Computed values

Compound; Space group; Case; Theory; Remark; Result
SnB4O7; Pmn21; Cl on O's site, site 2a at 0 0.77 0.34; r²SCAN with HSE06 band edges; further charges may be stable; "no. of unpaired electrons for defect charge +1 0.00; no. of unpaired electrons for defect charge 0 1"
triclinic Rb2Li2SiO4; P-1; Ce_Li, lattice site 2i, frac. coords [0.2, 0.59, 0.42]; r²SCAN with HSE06 band edges; -; "no. of unpaired electrons for defect charge +3 0.00; no. of unpaired electrons for defect charge +2 1; no. of unpaired electrons for defect charge +1 2"
Cu2SiS3; Cmc21; F on S's site, site 4a at 0 0.34 0.84; r²SCAN with HSE06 band edges; -; "no. of unpaired electrons for defect charge +1 0.00; no. of unpaired electrons for defect charge 0 1; no. of unpaired electrons for defect charge -1 0.00"
columbite-type magnesium niobate; -; Al_Mg; r²SCAN with HSE06 band edges; further charges may be stable; "no. of unpaired electrons for defect charge +1 0.00; no. of unpaired electrons for defect charge 0 1"
Ca2Ge3O8; C2/m; Ge vacancy, site 4h at 0 0.26 0.5; r²SCAN with HSE06 band edges; -; no. of unpaired electrons for defect charge -4 0.00
orthorhombic CaMgSi (calcium magnesium silicide); Pnma; N_Si; r²SCAN with HSE06 band edges; -; "no. of unpaired electrons for defect charge +1 0.00; no. of unpaired electrons for defect charge 0 1"
rutile tin dioxide; -; S_O; r²SCAN with HSE06 band edges; -; "no. of unpaired electrons for defect charge +1 1; no. of unpaired electrons for defect charge 0 0.00"
orthorhombic ordered Mg0.5Zn0.5Se; Pna2_1; Ni_Mg; r²SCAN+rVV10 with HSE06 band edges; further charges may be stable; "no. of unpaired electrons for defect charge +1 3; no. of unpaired electrons for defect charge 0 2; no. of unpaired electrons for defect charge -1 1"
monoclinic CsOH·3H2O; P2_1/c; Sr_Cs; r²SCAN+rVV10 with HSE06 band edges; -; "no. of unpaired electrons for defect charge +1 0.00; no. of unpaired electrons for defect charge 0 1"
orthorhombic ordered Cd0.25Zn0.75Se; Amm2; Se_Zn, at (0.5, 0.25, 0.25) on a 4e lattice site; r²SCAN+rVV10 with HSE06 band edges; further charges may be stable; "no. of unpaired electrons for defect charge +2 0.00; no. of unpaired electrons for defect charge +1 1; no. of unpaired electrons for defect charge 0 0.00; no. of unpaired electrons for defect charge -2 0.00"
triclinic ordered Hf0.875Zr0.125O2; P-1; Al_Zr; r²SCAN with HSE06 band edges; -; "no. of unpaired electrons for defect charge +1 0.00; no. of unpaired electrons for defect charge 0 1; no. of unpaired electrons for defect charge -1 0.00"
monoclinic ZrSi2O6; C2/c; Zr_i; r²SCAN with HSE06 band edges; -; no. of unpaired electrons for defect charge -2 0.00